Calculated properties

CuGe2As3 [Cc, no. 9]
functional: HSE06 hybrid DFT
formation energy: -0.1 eV per atom

Ba2Sr3Ca [Amm2, no. 38]
functional: PET-OMAD-S (machine-learned potential)
formation energy: 0.0 eV per atom

Lu3Sc3Se4S4 [P-1, no. 2]
functional: MACE-MPA-0 (machine-learned potential)
formation energy: -1.9 eV per atom

SrNiGe3 [I4mm, no. 107]
functional: TM
remark: doubtful: it includes the strain energy of another functional's geometry
formation energy: -0.5 eV per atom

CSi4 [Imm2, no. 44]
functional: PET-MAD-S 1.6 (machine-learned potential)
formation energy: 0.2 eV per atom

Li4TaNbV2S8 [Imm2, no. 44]
functional: DFT (PBEsol)
remark: doubtful: it relaxed to a cell whose proportions differ from the given one's by over 8%
formation energy: -1.3 eV per atom

InAuAs2 [C2/m, no. 12]
functional: rMS-RPBEl
remark: doubtful: it includes the strain energy of another functional's geometry
formation energy: -0.1 eV per atom

Ti2MoWCo6Pt6 [I-42m, no. 121]
functional: TM
remark: doubtful: it includes the strain energy of another functional's geometry
formation energy: -0.3 eV per atom

Cd2Nb2O7 [C2/m]
functional: optB88-vdW
remark: doubtful: it includes the strain energy of another functional's geometry
formation energy: -2.5 eV per atom

ordered Hf3Te0.25S0.75 [P1, no. 1]
functional: r2SCAN meta-GGA
formation energy: -0.6 eV per atom

Ti6C2N [P42/mnm, no. 136]
functional: HSE06 hybrid DFT
remark: doubtful: it includes the strain energy of another functional's geometry
formation energy: -1.0 eV per atom

PbAl2S4 [P4/nbm]
functional: mBEEF
remark: doubtful: it includes the strain energy of another functional's geometry
formation energy: -1.1 eV per atom

W2Ru4IrPt [Amm2, no. 38]
functional: r²SCAN+SOC
formation energy: -0.2 eV per atom

La2Y6AgAu3 [I4mm]
functional: r2SCAN meta-GGA
formation energy: -0.5 eV per atom

SrPtTeO6 [P312, no. 149]
functional: MACE-MPA-0 (machine-learned potential)
formation energy: -1.6 eV per atom

Sr5Si4 [C2/m]
functional: DFT-LDA
remark: doubtful: it includes the strain energy of another functional's geometry
formation energy: -0.5 eV per atom

Ba2MgAgAl4 [C2/m]
functional: PET-OMAD-S (machine-learned potential)
formation energy: -0.1 eV per atom

Pd4Au4Bi [I4/mmm, no. 139]
functional: r²SCAN+SOC
formation energy: -0.1 eV per atom

Be2CuGaSe4 [I-42m]
functional: DFT (PBEsol)
formation energy: -0.6 eV per atom

KNOF2 [Pnma]
functional: DFT (PBEsol)
formation energy: -1.4 eV per atom

NbPtCu3Ni [R3m, no. 160]
functional: r2SCAN meta-GGA
formation energy: -0.2 eV per atom

Pt6CuAgZn [Fmm2, no. 42]
functional: DFT (PBEsol)
formation energy: -0.1 eV per atom

NiAs-type BaO [P63/mmc, no. 194]
functional: BLYP
remark: doubtful: it includes the strain energy of another functional's geometry
formation energy: -2.8 eV per atom
measured: BaO (Fm-3m): formation enthalpy -548 kJ/mol, or -2.84 eV/atom (298.15 K)

Fe8Co5Ni3 [P4mm, no. 99]
functional: r2SCAN meta-GGA
formation energy: -0.1 eV per atom